First-principles data

Formula, Space group, Functional, Heat of formation [eV atom⁻¹]
LuTaO4, P2/c, DFT-HSE06, -3.35
PbMnO3, "Pnma, no. 62", DFT-r2SCAN, -1.67
NaRh4As3, "P4/mmm, no. 123", DFT-r2SCAN, -0.58
CsFeO2, "Cmce, no. 64", DFT-PBE, -1.50
K2InBi, "P41, no. 76", DFT-r2SCAN, -0.39
Rb2PtO2, "Immm, no. 71", DFT-PBE, -0.96
TaMnB, "Cmcm, no. 63", DFT-r2SCAN, -0.50
Ba2H3Cl, "P-3m1, no. 164", r2SCANh, -1.27
TlLu(SO4)2, "P-3m1, no. 164", DFT-r2SCAN, -2.03
RbYCl4, "P2/c, no. 13", r2SCAN0, -2.57
orthorhombic LiO2, -, r2SCANh, -0.97
Mn3Ni3Ga2, "P-6m2, no. 187", DFT-r2SCAN, -0.22